Task: estimate the r2SCAN+rVV10 result for polar orthorhombic (Pca21) Hf0.5Zr0.5O2 with Mg on 6.25% of the cation sites and compensating vacancies on 3.12% of the O sites ((111) film at -2% biaxial strain, one quasi-random Hf15Zr15Mg2O62 cell).
Answer: mean Born effective charge of Mg 2.28 e, mean Born effective charge of Hf 5.17 e, mean Born effective charge of Zr 5.28 e and mean Born effective charge of O -2.60 e